{"compound": "monoclinic NbTe2(20-1) on a cubic AgBr(110) substrate, coincidence cell 2", "method": "r2SCAN+rVV10", "remark": "this method failed a lab check: work of separation", "work of separation [J/m²]": 0.393}